Simulation summary

crystal, space group, system, theory, remark, transverse sound velocity vt of the polycrystalline aggregate [km/s], Debye temperature from elastic constants [K]
Al7As4Sb3, R3, -, DFT-PBEsol, -, 2.930, 330.4
MgLaYAl, P-43m, -, MACE-MPA-0 (machine-learned potential), -, 2.511, 276.3
Ta3NbRu2, C2/m, -, MACE-MPA-0 (machine-learned potential), -, 2.297, 302.3
Li2SnTe3, Cc, -, SevenNet-0 (machine-learned potential), -, 1.216, 127.0
AgCdGaTe3, Cm, Cm order with 57% unlike pairs, PET-OMAD-S+D3(BJ) (machine-learned potential), -, 1.572, 169.1
Rb2AgHoF6, P4/mmm, -, SevenNet-0 (machine-learned potential), -, 1.742, 213.3
Co6BSnPb, P4/nmm, -, SevenNet-l3i5 (machine-learned potential), -, 2.131, 308.8
VPt3, Pmmn, -, DFT-r2SCAN, -, 2.145, 294.2
Sc2CoNiZn2, Pmna, -, PET-OMat-S (machine-learned potential), -, 2.660, 359.0
Hg3BeS4, Amm2, -, SOGGA11, -, 1.604, 184.0
Ru2CuAl6, C2/c, -, MACE-MPA-0 (machine-learned potential), -, 2.661, 348.3
AcRuCoO6, P-31m, -, PET-OMat-S (machine-learned potential), -, 2.333, 327.7
La3CuO6, P2/m, -, DFT-PBEsol, -, 2.877, 393.4
Ti3Ru2Cu, I4/mmm, I4/mmm order with 67% unlike pairs, PET-OMAD-S (machine-learned potential), -, 2.701, 374.2
Sc2PSbO8, Cmmm, -, DFT-r2SCAN, -, 4.883, 735.1
Mn2PtNiN, P4/mmm, at 10 GPa, DFT-HSE06, -, 3.247, 475.0
Co5Al4Ge, P4/mmm, -, DFT-PBEsol, -, 3.734, 551.3
RbHg2GaTe4, I222, -, DFT-r2SCAN, -, 1.179, 116.2
VAg2, Immm, -, DFT-r2SCAN, not the ground state; doubtful, 2.353, 313.9
Li2InBiBr6, R-3, -, DFT-r2SCAN, -, 1.324, 136.5
GaVSe4, P1, -, PET-OMat-S (machine-learned potential), -, 1.953, 233.3
PdAg, Pmmn, -, DFT-HSE06, -, 2.017, 266.4
KAgO2, C2/m, -, vdW-DF2, -, 2.085, 265.4
WMoIrRh, Pmmm, -, DFT-PBEsol, -, 3.348, 454.7
KHSe, P2_1/m, -, BEEF-vdW, doubtful: it relaxed to a cell whose proportions differ from the given one's by over 8%, 1.588, 173.8
Sc2Ag2Cu2CdIn, P-4m2, -, DFT-r2SCAN, doubtful, 2.114, 271.7
Ga3Al2P2Sb3, I-4m2, -, DFT-r2SCAN, -, 2.968, 333.9
iron mononitride, I4/mmm, -, DFT-r2SCAN, -, 3.436, 552.7
UZnGa, P63/mmc, -, DFT-PBEsol, -, 2.394, 303.8
HfPdAu6, C2/m, C2/m order with 83% unlike pairs, MACE-MPA-0 (machine-learned potential), -, 1.350, 174.2
CaK2I4, C2/m, on the lattice of CaTl2I4, DFT-PBEsol, -, 1.377, 133.7
Pt2Cu2Mn, R-3m, -, DFT-r2SCAN, not the ground state, 2.250, 312.8